DFT results

Task: estimate the PBEsol result for TiCdO2Te in P4/mmm, #123.
Answer: density of states within about 0.2 eV of the Fermi level 0.225 states/eV per atom

Q: What does SevenNet-0 (machine-learned potential) give for Sc2S2Se in I-4m2, #119?
A: The energy of formation is -1.65 eV/atom.

Task: estimate the SevenNet-0 (machine-learned potential) result for Ni2MnMo in P4/mmm, #123 (remark: not the ground state; doubtful: it relaxed to a cell whose proportions differ from the given one's by over 8%).
Answer: lowest optical phonon at the zone centre (negative if imaginary) 133.4 cm⁻¹

Task: estimate the r2SCAN result for GdErV2O8 in I-4m2 (+3.6% shear strain between [110] and [001]) (remark: doubtful: it includes the strain energy of another functional's geometry).
Answer: energy relative to the unstrained cell -100.1 meV/atom